a BiMgGaS$_4$(101) slab (#126) was studied in r2SCAN+rVV10 (remark: perhaps lowered by a distortion), where its surface formation energy equals 0.40 J/m2.